First-principles data

According to r2SCAN + T-matrix and Boltzmann transport, Ga-site Ir in zinc blende gallium monoarsenide in #216 (charge +1, 1 unpaired electron, no free-carrier scattering, 1e20 defects/cm³) (remark: this method missed its lab check on dopants that give free carriers; the defect's scattering is probably a little low; leaves out scattering by the defect's spin or reorientation; rough, as its electronic state depends on the k-points) has a phonon thermal conductivity at 200 K of 20.8 W/m·K, a phonon thermal conductivity at 400 K of 13.4 W/m·K and a phonon thermal conductivity at 600 K of 9.89 W/m·K. According to PBEsol ΔSCF on r2SCAN+rVV10 geometries, a C atom (in C5H9N2, which has no bond to the surface; bonded to H and 2 N) of reacted 1,3-dimethylimidazol-2-ylidene (turned into C5H9N2 (with H from the slab, with no bond to the surface)) on amorphous SiO2 bearing 2.1 trimethylsiloxy (OSiMe3) groups and 2.1 OH per nm² (coverage 0.69 per nm²) (remark: not checked against measurements; one small patch, and a learned potential made the glass; the surface is metastable, as it has a lower form; other products may be lower) has a core-level shift ΔE_B of C 1s referenced to C bonded to 2 N in isolated IMe molecules of 2.02 eV. At the HSE06 ΔSCF on r2SCAN geometries level, a defect pair of Si-site Hf and O in an interstitial position in β-trisilicon tetranitride in #176 (charge -2, atom: O with 1 Si at 1.63 Å and 1 Hf at 2.05 Å, part of the defect) (remark: such values missed their lab check) shows an O 1s core-level shift with respect to O_N in the +1 charge state of -5.40 eV. At the PBEsol level, polar orthorhombic HfO2 (S.G. 29, Pca21), 3.12% O site vacancies, uncompensated (clamped to the polar phase's (111) plane at 0% biaxial strain, in its own lowest orientation, Hf32O62 cell) (remark: not checked against measurements) shows a calculated bandgap energy (counting any defect levels) of 1.3 eV. According to r2SCAN on HSE06 geometries, a defect pair of C-site B and C-site P in 4H-carborundum (4H polytype, charge +1, spin 1/2, on the quasi-cubic site of C and the quasi-cubic site of C, about C1 symmetry, nucleus: C with 4 Si at 1.85 to 1.90 Å, 3.1 Å from the atom with the most spin) has a Voronoi spin population of the atom of 0.037 electrons. According to rev-vdW-DF2, the band of the wag of CH2 bonded to C and Ru (one mode per cell) at the reacting site after the step Pt(MeCp)Me3 → C9H15Pt* + H* (Pt(MeCp)Me3 dissociates at a C-H bond of the ring's methyl) on pristine Ru(0001) (1.0 nm² cell) (remark: such values missed their lab check in r2SCAN+rVV10; the product may have lower forms) has a ν̃_harm of 913 1/cm. According to r2SCAN, a Zn atom (bonded to 3 O; to 4 O without the defect; 2.53 Å from the defect) at interstitial H (charge -1; as a hydroxyl; nearest metals Zn at 2.5 Å, In at 2.6 Å, In at 2.8 Å, Zn at 2.8 Å and In at 3.5 Å) in In-Zn-O in the amorphous phase (In:Zn at. ratio 1:1) (remark: such values missed their lab check; a learned potential made the glass; it may ionize in a larger cell; metals trap two of the electrons, and in HSE06 such forms are almost never as stable as charge +1; includes a lasting rearrangement of the glass) has a ⁶⁷Zn C_Q of 48.9 MHz and an electric field gradient asymmetry parameter of 0.37. At the harmonic transition-state theory on optB88-vdW//rev-vdW-DF2 level, the reaction C6H6* → cyclo[CCHCHCHCHCH]* + H* on Si/Ti-terminated C54-TiSi2(131) (axes a < b < c) (remark: the same calculation in rev-vdW-DF2 missed its lab check on barriers) shows a 200 °C forward rate constant, log10(k/s⁻¹) of -1.2, a 300 °C forward rate constant, log10(k/s⁻¹) of 1.3, a 400 °C forward rate constant, log10(k/s⁻¹) of 3.0, a log10 of the site-normalized backward rate constant in s⁻¹ at unit coverages, 300 °C of 2.0 and a log10 of the reactive sticking coefficient at 300 °C of -3.7. According to PBEsol on HSE06 geometries, Ni in an interstitial position in α-aluminium oxide (charge +1, spin 1/2, about Ci symmetry, nucleus: Al with 6 O at 1.84 to 1.99 Å, 3.68 Å from the atom with the most spin, mean of 2 alike) (remark: the isotropic part lacks core polarization) has a ²⁷Al isotropic hyperfine coupling constant of 5.42 MHz and a ²⁷Al anisotropic hyperfine constant b (A∥ = a + 2b) of 0.73 MHz. At the ωB97X-D3(BJ) level, the gas-phase abstraction Sc(Me-amd)3 + CH3 → Sc(CH3NC(CH3)NCH2)(Me-amd)2 + CH4 (Me-amd: N,N'-dimethylacetamidinate) shows a Hirshfeld partial charge on the Sc atom of the first product of 0.52 e, a C-H bond length in the second product (bond formed by the reaction) of 1.10 angstrom, a C–H Mayer bond order in the second product (new bond) of 1.00 and a Hirshfeld charge on C in the second product of -0.17 e. According to r2SCAN+rVV10, a neutral In atom on Si's site in (2×1) phase of Br-covered Si(001) (2.36 nm² cell) (remark: this method missed its lab check) has an E_seg(9→1), top layer, negative = favourable of -0.72 eV, an E_seg, 9th → 2nd layer (negative if favorable) of -0.18 eV, an energy of the atom in the third layer between the dimer rows relative to the ninth layer of -0.31 eV, a segregation energy from the ninth to the third atomic layer (under a dimer row), negative if favourable of 0.07 eV, an E(layer 4, between dimer rows) − E(layer 9) of -0.25 eV and an E_seg(9→4), site below a dimer row, negative = favourable of 0.14 eV. At the LAK on r2SCAN geometries level, an O atom (bonded to 3 Ga; 3.92 Å from the defect) at an O vacancy (charge 0; the missing O was bonded to 3 Ga; nearest metals Ga at 2.1 Å, Ga at 2.1 Å, Ga at 2.3 Å, Ga at 3.0 Å and Ga at 3.2 Å) in amorphous Ga2O3 (remark: such values missed their lab check; a learned potential made the glass) shows a ¹⁷O C_Q of 5.68 MHz. According to HSE06, a defect pair of Zr-site La and Si-site P in zircon-type ZrSiO4 (in its lowest form at each charge) (remark: not checked against measurements) has a shift of the defect formation energy on -1.5% hydrostatic volume change, q = -2, Fermi level pinned at the valence band maximum of 481 meV, a shift of the defect formation energy on +1.5% hydrostatic volume change, q = -2, Fermi level pinned at the valence band maximum of -484 meV, a change in defect formation energy at -2% biaxial strain in the (001) plane for charge state -2, with the Fermi level at the VBM of 704 meV, a change in defect formation energy at +2% biaxial strain in the (001) plane for charge state -2, with the Fermi level at the VBM of -659 meV, a formation energy at -1% strain under [100] uniaxial stress relative to the unstrained crystal, charge state -2, energetically most favourable orientation, Fermi level at the valence band maximum of 165 meV and a formation energy at +1% strain under [100] uniaxial stress relative to the unstrained crystal, charge state -2, energetically most favourable orientation, Fermi level at the valence band maximum of -166 meV. According to RPBE on r2SCAN geometries, Fe on B's site in HfB2 in P6/mmm (rich limits set by the pure elements or spontaneous vacancies, ignoring other compounds) (remark: not checked against measurements; may not be converged with the cell's size) has a solution energy of Fe under Hf-rich conditions, relative to bulk Fe of 2.42 eV and a solution energy of Fe under B-rich conditions, relative to bulk Fe of 3.88 eV. At the binary-encounter-Bethe (BEB) theory on G0W0 levels//ωB97X-D3(BJ) level, gaseous BH(OH2) (name: aquahydridoboron) (remark: not checked against measurements; a structure keeps a stray imaginary mode) shows a total ionization cross section at an incident electron energy of 8 eV of 0.315 Å², a total ionization cross section at an incident electron energy of 10 eV of 1.03 Å², a total ionization cross section at an incident electron energy of 12 eV of 1.64 Å², a total ionization cross section at an incident electron energy of 15 eV of 2.38 Å², a total ionization cross section at an incident electron energy of 20 eV of 3.50 Å² and a total ionization cross section at an incident electron energy of 30 eV of 4.98 Å². At the HSE06 ΔSCF on r2SCAN+rVV10 geometries level, a Cl atom (in Cl5Si2; bonded to Si; accepting an H bond from O; one of 4 alike) of the adsorbed product of the step O-H* + Si2Cl6 → O-Si(SiCl3)Cl2* + HCl (SiCl3 = trichlorosilyl) on hydroxylated hexagonal La2O3(0001), with 10.0 OH per nm² (coverage 0.83 per nm²) (remark: not checked against measurements; one of several forms of this termination; the surface is metastable, as it has a lower form; the product may have lower forms; a little less sure, as it converged slowly) shows a Cl 2p3/2 BE shift (reference: Cl attached to Si in Si2Cl6 vapor) of -3.36 eV. According to r2SCAN+rVV10, the etch step (*Si)3SiF + Br(g) → (*Si)2SiBrF + *Si• (Br• breaking the Si-Si back bond) on Si(111), with one F on each top Si atom (1.15 nm² cell) (remark: its electronic state is in doubt) has a d_Si-Br (new bond, product) of 2.24 angstrom. At the B3LYP-D4/C-PCM level, the first intermediate in the aqueous cleavage of the Si-Si bond of SiF3-SiH2CH3 (a cluster model of carbon-doped silicon) by water (3 further explicit waters, in pure water, associative path; at this point: adduct) shows a Si–Si distance to the leaving group of 2.343 angstrom, a Si–O bond distance (new bond) of 1.739 angstrom and a ∠(new ligand–central atom–leaving group) of 123 °. According to HSE06, Al-site Tc in w-aluminium nitride (charge -2, spin 2, about Cs symmetry, nucleus: Al with 4 N at 1.82 to 1.91 Å, 3.33 Å from the atom with the most spin, mean of 2 alike) (remark: the isotropic part lacks core polarization) has a smallest-magnitude principal value of the ²⁷Al hyperfine tensor of 2.89 MHz, an intermediate-magnitude principal value of the ²⁷Al hyperfine tensor of 3.52 MHz and an aluminum-27 A-tensor principal value with the largest magnitude of 4.50 MHz. According to r2SCAN on HSE06 geometries, Zr-site Ru in monoclinic zirconium oxide in #14 (charge 0, spin 1, about C1 symmetry, nucleus: O with 1 Ru at 2.06 Å and 3 Zr at 2.18 to 2.31 Å, 2.06 Å from the atom with the most spin) (remark: in a test radical the isotropic part was over 25% off the all-electron value) has a ¹⁷O Fermi contact term of -8.86 MHz and a ¹⁷O anisotropic HFCC A_aniso (A∥ = A_iso + 2A_aniso) of 3.52 MHz. At the harmonic transition-state theory on r2SCAN+rVV10//rev-vdW-DF2 level, the reaction CNH2* → NH2* + C* on Sc/Si-terminated ScSi(010) (axes c < a < b) (remark: the same calculation in rev-vdW-DF2 missed its lab check on barriers) shows a 200 °C forward rate constant, log10(k/s⁻¹) of 5.2, a 300 °C forward rate constant, log10(k/s⁻¹) of 6.7, a 400 °C forward rate constant, log10(k/s⁻¹) of 7.8 and a log10 of the site-normalized backward rate constant in s⁻¹ at unit coverages, 300 °C of -2.5. At the rev-vdW-DF2 level, CH3OH* → CH2OH* + H* on Ir(111) precovered with 7.8 Cl/nm² (1.03 nm² cell) (remark: this method missed its lab check on clean surfaces' barriers; the layer rearranges into a higher form than its reference, and a lower one may exist; the barrier may be too high, as the path starts above the reactants' lowest state; the search may have missed a lower arrangement of the layer) shows a forward barrier E_a,fwd, referenced to the adsorbed reactant of 1.08 eV and a reverse reaction barrier with respect to separately adsorbed products of 0.57 eV. According to r2SCAN+rVV10, La on the Hf sublattice at the 180° domain boundary on (010) in polar orthorhombic HfO2 (Pca2_1, No. 29) (with the tetragonal pattern kept and the polar layers in register, at -2% biaxial strain across the polar axis, charge -1, defect at (0, 0, 0) of the non-polar parent's cell, one defect per 52 Å² of wall) has a shortest bond length of La at its most favourable position at the domain wall of 2.29 angstrom, a Bader charge of La at its most stable site at the domain wall of 2.14 e, a shortest La bond length in the preferred domain of 2.20 angstrom and a Bader charge of La in its preferred domain of 2.13 e. According to r2SCAN+rVV10//rev-vdW-DF2, CH2OH adsorbed on Mo(321) precovered with 3.0 (CH3)3CN per nm² (1.67 nm² cell) (remark: the same calculation in rev-vdW-DF2 missed its lab check on clean surfaces; the layer has a lower arrangement that the search missed; the search may have missed a lower arrangement of the layer; the clean surface's cell may differ in width) has a shift in adsorption energy vs. the clean surface (positive if weaker) of 0.06 eV. According to r2SCAN, As-site O in zinc blende aluminium arsenide in #216 (charge +1, C3v symmetry, local vibrational mode: the 2nd highest of 5) (remark: the structure may be metastable in r2SCAN; may lie within the host's longitudinal optical band) has a ν_harm of 411 1/cm and a harmonic vibrational frequency (64-site supercell, single k-point) of 412 1/cm. At the optB88-vdW//rev-vdW-DF2 level, the reaction cyclo[CH2CH2CH2CHCH]* → cyclo[CH2CH2CHCHCH]* + H* on Al/Ru-terminated RuAl(110) (remark: not checked against measurements) shows a surface reaction energy ΔE, each adsorbate in its own cell of -0.19 eV. At the ωB97M-V/SMD//B3LYP-D4 level, the second transition state in the aqueous cleavage of the Zr-O bond of Zr(OH)F2-OZr(OH)3 (a cluster model of ZrO2) by HF (3 further explicit waters, etchant at 1 mol/L, a path on which the metal first binds the new group; at this point: H transfer) shows a Wiberg bond order between the central Zr and the leaving O of 0.75, an intrinsic atomic orbital (IAO) charge on the Zr center of 1.85 e and an IAO-derived partial atomic charge on the O being displaced of -0.87 e. According to r2SCAN+rVV10, the reaction Si-CH3 + H2S → Si-SH + CH4 of one molecule with one Si-CH3 bond in amorphous carbon-doped silicon oxide (SiCOH) with a methyl/Si molar ratio of one third (represented by Si30C10O55H30) (at one 1.83 Å bond picked as typical, with the attacked Si bonded to 3 O and 1 C, and the leaving C to 3 H and 1 Si at angles of 110°, 111° and 112° to the bond) (remark: not checked against measurements; the glass is a bond-switching model) has an initial-state energy (molecule next to the bond) referenced to the free gas and the bare glass of -0.42 eV. According to r2SCAN, a defect pair of S-site Cl and H in an interstitial position in 2H-tungsten(IV) sulfide (2H polytype, at the measured lattice, charge 0, Cs symmetry, local vibrational mode: the highest of 6, mainly a stretch of W-H) has a mode kinetic energy fraction on the defect H of 0.99 and an inclination to the c axis of the motion of the hydrogen atom in the defect of 43 °. At the PBEsol on HSE06 geometries level, a defect pair of Ga-site Cd and H in an interstitial position in zinc blende gallium monophosphide (charge -1, spin 1/2, about C3v symmetry, nucleus: P with 1 H at 1.51 Å, 3 Ga at 2.35 to 2.36 Å and 1 Cd at 2.68 Å, 1.51 Å from the atom with the most spin) (remark: this charge is never the stable one; the isotropic part lacks core polarization; in a test radical the isotropic part was over 25% off the all-electron value) shows an isotropic hfcc a(³¹P) of -11.3 MHz and a ³¹P anisotropic hyperfine coupling constant b (A∥ = a + 2b) of 10.9 MHz. According to r2SCAN, Mg-site In in ordered Mg0.25Zn0.75Se in #215 (an ordered alloy) (remark: this charge state isn't settled) has a d_min(In–Se), q = 0 of 2.73 angstrom and a displacement of In from the lattice site in charge state 0 of 0.03 angstrom. According to transition-state theory on PBEsol, a single zinc adatom at an A-type step, with its square microfacet, on Rh(111) (remark: the same calculation in r2SCAN+rVV10 missed its lab check on barriers; only a scale, as the barrier is under 3 kT) has an intralayer hop rate per path on the terrace, 250 °C of 1.6e+11 s⁻¹ and an intralayer hop rate per path on the terrace, 400 °C of 2.8e+11 s⁻¹.